DFT results

crystal, symmetry, functional, remark, result
Fe6CoAl, P4/mmm, r²SCAN + spin-orbit coupling, -, magnetic anisotropy constant 0.22 MJ/m³; magnetic anisotropy energy 0.019 meV per magnetic atom; magnetic anisotropy field 0.26 T; magnetic hardness parameter 0.25; bound on the energy product 389 kJ/m³
CaYCuTe2Se, Cmcm, r²SCAN + spin-orbit coupling, "The undoped crystal's own electrons and holes change the coefficient by 10 μV/K or more up to 10¹⁹ per cm³ at 900 K, and the second set's often at heavier doping and lower temperature too. Those values hang on the gap, and on giving electrons and holes the same relaxation time. r2SCAN usually makes a gap too narrow. HSE06 gives these bands a gap of 1.01 eV", "undoped conductivity over relaxation time (c, 300 K) 1.9e-06 ×10¹⁸ per Ω m s"